{"compound": "monoclinic (P21/c) HfO2 with Y on 12.5% of the cation sites and compensating vacancies on 3.12% of the O sites", "system": "stress-free, one quasi-random Hf28Y4O62 cell", "method": "r²SCAN+rVV10", "⟨Z*⟩ of Y [e]": 3.91, "⟨Z*⟩ of Hf [e]": 5.06, "⟨Z*⟩ of O [e]": -2.54}
{"compound": "Y-substituted HfO2 in the tetragonal P42/nmc structure (12.5% of cation sites, filled layer by layer in adjacent planes normal to the polar phase's c axis) with charge-balancing vacancies on 3.12% of the O sublattice", "system": "stress-free, Hf28Y4O62 cell", "method": "r²SCAN+rVV10", "remark": "the tetragonal cell is distorted, and is tetragonal only on average", "⟨Z*⟩ of Y [e]": 3.96, "⟨Z*⟩ of Hf [e]": 5.18, "⟨Z*⟩ of O [e]": -2.60}
{"compound": "polar orthorhombic (Pca21) ZrO2 with Y on 12.5% of the cation sites and compensating vacancies on 3.12% of the O sites, with the dopants filling adjacent cation planes in turn, normal to the polar phase's a axis", "system": "stress-free, Zr28Y4O62 cell", "method": "r²SCAN+rVV10", "remark": "the polar phase is strongly distorted", "⟨Z*⟩ of Y [e]": 4.00, "⟨Z*⟩ of Zr [e]": 5.32, "⟨Z*⟩ of O [e]": -2.66}
{"compound": "P42/nmc tetragonal ZrO2, Y on 6.25% of cation sites, compensating O vacancies on 1.56% of O sites", "system": "clamped to the polar phase's (111) plane at -2% biaxial strain, in its own lowest orientation, one quasi-random Zr30Y2O63 cell", "method": "r²SCAN+rVV10", "⟨Z*⟩ of Y [e]": 4.00, "⟨Z*⟩ of Zr [e]": 5.41, "⟨Z*⟩ of O [e]": -2.70}
{"compound": "P42/nmc tetragonal Hf0.5Zr0.5O2, Y on 6.25% of cation sites, compensating O vacancies on 1.56% of O sites", "system": "clamped to the polar phase's (001) plane at +1% biaxial strain, in its own lowest orientation, one quasi-random Hf15Zr15Y2O63 cell", "method": "r²SCAN+rVV10", "remark": "the tetragonal cell is distorted, and is tetragonal only on average", "⟨Z*⟩ of Y [e]": 3.96, "⟨Z*⟩ of Hf [e]": 5.21, "⟨Z*⟩ of Zr [e]": 5.31, "⟨Z*⟩ of O [e]": -2.63}
{"compound": "polar orthorhombic HfO2 (space group Pca2_1) with 6.25% of the cations replaced by Y and 6.25% by Ta", "system": "(001) film at +2% biaxial strain, one quasi-random Hf28Y2Ta2O64 cell", "method": "r²SCAN+rVV10", "⟨Z*⟩ of Y [e]": 3.98, "⟨Z*⟩ of Hf [e]": 5.21, "⟨Z*⟩ of Ta [e]": 6.16, "⟨Z*⟩ of O [e]": -2.60}
{"compound": "HfO2 (polar orthorhombic Pca2₁) doped with Y on 6.25% of the cation sublattice and charge-balanced by vacancies on 1.56% of O sites", "system": "(111) film at +1% biaxial strain, one quasi-random Hf30Y2O63 cell", "method": "r²SCAN+rVV10", "⟨Z*⟩ of Y [e]": 3.95, "⟨Z*⟩ of Hf [e]": 5.17, "⟨Z*⟩ of O [e]": -2.59}
{"compound": "monoclinic (P21/c) Hf0.5Zr0.5O2 with Y on 12.5% of the cation sites and compensating vacancies on 3.12% of the O sites", "system": "clamped to the polar phase's (001) plane at +2% biaxial strain, in its own lowest orientation, one quasi-random Hf14Zr14Y4O62 cell", "method": "r²SCAN+rVV10", "⟨Z*⟩ of Y [e]": 3.93, "⟨Z*⟩ of Hf [e]": 5.11, "⟨Z*⟩ of Zr [e]": 5.18, "⟨Z*⟩ of O [e]": -2.58}
{"compound": "polar orthorhombic Hf0.5Zr0.5O2 (space group Pca2_1) with 6.25% of the cations replaced by Y and 6.25% by Ta", "system": "stress-free, one quasi-random Hf14Zr14Y2Ta2O64 cell", "method": "r²SCAN+rVV10", "⟨Z*⟩ of Y [e]": 4.01, "⟨Z*⟩ of Hf [e]": 5.25, "⟨Z*⟩ of Zr [e]": 5.34, "⟨Z*⟩ of Ta [e]": 6.23, "⟨Z*⟩ of O [e]": -2.64}